DFT results

Task: estimate the DFT-LDA result for layered hexagonal (held flat) AlN with B on 16.7% of the cation sites (stress-free, one quasi-random Al40B8N48 cell) (remark: not checked against measurements).
Answer: cell length a 3.114 Å and c lattice parameter 4.422 Å

Task: estimate the rev-vdW-DF2 result for the reaction Mo(NH2)Cp2* → MoCp2(NH)* + H* on Mo/N-terminated β-Mo2N(001) (remark: this method puts whole depositions too far uphill; the program warned about an electronic state).
Answer: reaction energy relative to isolated adsorbed species, without coadsorbate interactions -0.11 eV

Q: What does r²SCAN+rVV10 with PBEsol's Born charges and ε∞ give for anatase TiO2 ((001) film at -0.5% biaxial strain, space group I41/amd, the ideal anatase cell's axes a ≤ b, single domain at 0 K and fixed strain) (remark: this method missed its lab check)?
A: The out-of-plane dielectric constant between fields of ±1 MV/cm is 27.9, the P<sub>ind</sub> normal to the film (E = 1 MV/cm) is 2.38 μC/cm² and the ESD (1 MV/cm, field normal to film) is 1.21 J/cm³.

Task: estimate the r2SCAN meta-GGA result for an O atom (bonded to 4 In; 3.58 Å from the defect) at an O vacancy holding one H (charge +1; as H on metal; the missing O was bonded to 2 In and 2 Zn; nearest metals Zn at 2.0 Å, In at 2.1 Å, In at 2.4 Å, Zn at 2.6 Å and Zn at 3.1 Å) in amorphous In-Ga-Zn-O (In:Ga:Zn = 3:1:1) (remark: not checked against measurements; a learned potential made the glass; without the cell's charged background, about 0.2 eV higher per unit of positive charge; with the core hole its sign may differ).
Answer: O 1s binding energy shift in the initial-state approximation, relative to the O mean in the pristine film 0.30 eV and initial-state O 1s core-level shift (CLS) from the same atom's binding energy in the pristine structure 0.03 eV